First-principles data

At the GGA-PBEsol level, CdHgSe$_{2}$ (R3m) ((0001) plane strained biaxially by -1%) shows a strain energy E$_{s}$ of 1.638 meV atom⁻¹ and an average in-plane stress (σ$_{xx}$ + σ$_{yy}$)/2 (tensile > 0) of -0.859 GPa.